Simulation summary

Formula	Symmetry	Method	Remark	Density [g/cm³]	Mean distance to the nearest neighbour [Å]	Lattice constant a [Å]	Lattice constant b [Å]	Lattice constant c [Å]	Mean distance from Zr to its 14 nearest neighbours [Å]
Zr2V3IrGa2	Imm2	r2SCAN meta-GGA	doubtful	8.443	2.676	4.393	4.568	13.07	2.990